Within ωB97M-V//ωB97X-D3(BJ), the gas-phase dissociation Hthd⁺ → (CH3)2CC(OH)CHC(O)C(CH3)3 + CH3⁺ (parent molecule: 2,2,6,6-tetramethyl-3,5-heptanedione (enol)) (remark: not checked against measurements) is found to have an E_diss at 0 K of 4.59 eV.